hexagonal Sc5ZnSn3 (P63/mcm, no. 193) was studied in r2SCAN meta-GGA, where its mean interband ε2 from 800 to 2500 nm equals 27.

monoclinic Pd4InSn (C2/m, no. 12) was studied in r2SCAN meta-GGA, where its mean interband ε2 from 800 to 2500 nm equals 13.

Within r2SCAN meta-GGA, CaPt3 (R-3m) is found to have a mean interband ε2 from 800 to 2500 nm of 51.

tetragonal HfAuIn (I4/mmm, no. 139) was studied in r2SCAN meta-GGA, where its mean interband ε2 from 800 to 2500 nm equals 15.

V2FeNi (P4/mmm) was studied in r2SCAN meta-GGA, where its mean interband ε2 from 800 to 2500 nm equals 39.

tetragonal Co3RuIr4 (P4/mmm, no. 123) was studied in r2SCAN meta-GGA, where its mean interband ε2 from 800 to 2500 nm equals 91.

Within r2SCAN meta-GGA, tetragonal Pd4AuHgAs (P4/mmm, no. 123) is found to have a mean interband ε2 from 800 to 2500 nm of 35.

Within r2SCAN meta-GGA, tetragonal Cu2GeSe4 (I-42m, no. 121) is found to have a mean interband ε2 from 800 to 2500 nm of 13.

LaRh2Al9 (P6/mmm) was studied in r2SCAN meta-GGA, where its mean interband ε2 from 800 to 2500 nm equals 29.

Within r2SCAN meta-GGA, trigonal Zr4In2BN (P-3m1, no. 164) is found to have a mean interband ε2 from 800 to 2500 nm of 29.

orthorhombic Y2ScCu4Si4 (Immm, no. 71) was studied in r2SCAN meta-GGA, where its mean interband ε2 from 800 to 2500 nm equals 20.

Within r2SCAN meta-GGA, tetragonal Sc2CrInC (P4/mmm, no. 123) is found to have a mean interband ε2 from 800 to 2500 nm of 15.

hexagonal Zr4CuInN2 (P-6m2, no. 187) was studied in r2SCAN meta-GGA, where its mean interband ε2 from 800 to 2500 nm equals 34.

TiVGa (P4/nmm) was studied in r2SCAN meta-GGA, where its mean interband ε2 from 800 to 2500 nm equals 30.

Within r2SCAN meta-GGA, tetragonal Ba2In3Al5 (P-4m2, no. 115) is found to have a mean interband ε2 from 800 to 2500 nm of 25.

Within r²SCAN+rVV10, EuAgBi (P63/mmc) is found to have a mean interband ε2 from 800 to 2500 nm of 11.

monoclinic Ti2PdSi2 (C2/m, no. 12) was studied in r2SCAN meta-GGA, where its mean interband ε2 from 800 to 2500 nm equals 38.

tetragonal Ca2CuZn3Ge4 (P-4m2, no. 115) was studied in r2SCAN meta-GGA, where its mean interband ε2 from 800 to 2500 nm equals 23.

Within r2SCAN meta-GGA, Fe2RhAu (P4/mmm) is found to have a mean interband ε2 from 800 to 2500 nm of 23.

Within r2SCAN meta-GGA, tetragonal VPt7 (I4/mmm, no. 139) is found to have a mean interband ε2 from 800 to 2500 nm of 82.

tetragonal Mg3Pd12Te (P4/mmm, no. 123) was studied in r2SCAN meta-GGA, where its mean interband ε2 from 800 to 2500 nm equals 47.

hexagonal Mn6Si2B (P-62m, no. 189) was studied in r2SCAN meta-GGA, where its mean interband ε2 from 800 to 2500 nm equals 27.

orthorhombic Ti2Ru3Si (Cmmm, no. 65) was studied in r2SCAN meta-GGA, where its mean interband ε2 from 800 to 2500 nm equals 13.

tetragonal Mg2Ag6In (P42/mnm, no. 136) was studied in r2SCAN meta-GGA, where its mean interband ε2 from 800 to 2500 nm equals 32.